## m-hafnium oxide, lead atom occupying a hafnium lattice site (PbHf), M_tot = 1 μ_B at q = +1, M_tot = 0 μ_B at q = 0
HISS results
remark: such values missed their lab check
vertical emission energy if radiative (electron capture at charge +1): 4.45 eV